Calculated properties

* tungsten silicide (I4/mmm, #139), freestanding 1.95 nm thick membrane with (001) surface orientation, made, 15 atomic layers, both faces Si-terminated and cut 1.29 Å above the next W layer: RPBE on rescaled r2SCAN geometries (remark: this method missed its lab check on elements' work functions) work function 4.44 eV
* an adlayer of CH3C on Al/Ir-terminated IrAl(110), 1.02 nm² cell: rev-vdW-DF2 (remark: lies above a mixture of thinner and denser layers in rev-vdW-DF2) WF at 8.8 per nm² 3.61 eV, mean Bader charge per adsorbate at 8.8 per nm² -0.81 e
* niobium monophosphide (I4₁md, #109), freestanding 0.66 nm thick membrane with (112) surface orientation, made, 6 atomic layers, unlike faces with the top one Nb-terminated: r2SCAN meta-GGA (remark: this method missed its lab check on elements' work functions; magnetic here, unlike the bulk, perhaps spuriously) (Φ_top + Φ_bottom)/2 4.18 eV
* an adlayer of atomic Cl on Ni/Si-terminated NiSi(010) (axes b < a < c), 1.16 nm² cell: rev-vdW-DF2 WF at 6.9 per nm² 5.54 eV, mean Bader charge per adsorbate at 6.9 per nm² -0.66 e, WF at 8.7 per nm² 5.66 eV, mean Bader charge per adsorbate at 8.7 per nm² -0.61 e, WF at 10.4 per nm² 5.74 eV, mean Bader charge per adsorbate at 10.4 per nm² -0.59 e
* (110) facet of CoAl, Al/Co-terminated, with adsorbed CHC, 0.91 nm² cell: rev-vdW-DF2 (remark: lies above a mixture of thinner and denser layers in rev-vdW-DF2) WF at 2.2 per nm² 4.78 eV, mean Bader charge per adsorbate at 2.2 per nm² -1.48 e, WF at 3.3 per nm² 4.71 eV, mean Bader charge per adsorbate at 3.3 per nm² -1.48 e
* pseudomorphic Au film on Ag(111), 1 monolayer: r2SCAN+rVV10 work function 4.98 eV, d_min(first layer–Ag_sub) 2.90 angstrom, Bader atomic charge averaged over the first layer -0.11 e, unsigned Hirshfeld spin moment per atom in the outermost layer 0.00 μ_B, top-layer d-band centroid relative to the Fermi energy -3.77 eV
* Pt(111) slab, initially bare, with Br surface coverage of 5.0 atoms per square nanometre, 0.80 nm² cell: RPBE//r2SCAN+rVV10 (remark: r2SCAN+rVV10 missed its lab check on level shifts; r2SCAN+rVV10's magnetism here may be an artefact) work function 4.95 eV, change in surface work function compared with the surface before modification -0.55 eV
* TiAl (P4/mmm), free-standing 0.45 nm diameter [001] nanowire, indices of the four-atom cell, 4 atoms per repeat, as Al2Ti2: PBEsol on rescaled r2SCAN geometries (remark: this method missed its lab check on elements' work functions) work function 3.43 eV